Simulation summary

compound & space group & case & method & remark & density of states within about 0.2 eV of the Fermi energy [states/eV per atom] \\
\hline
La$_2$PtCuGe$_4$ & Amm2 & - & N12 & - & 0.401 \\
Au4Ag4Sn & I4/mmm & (110) surface, 12.6 Å film & HSE06 & doubtful & 0.220 \\
Cr$_3$Si$_4$ & I4/mmm & (110) surface, 8.5 Å film & r2SCAN+rVV10 & - & 0.437 \\
CaBe2Ge2-type SrPd$_2$Sb$_2$ & - & (100) surface, 9.3 Å film & MS-B86bl & - & 0.448 \\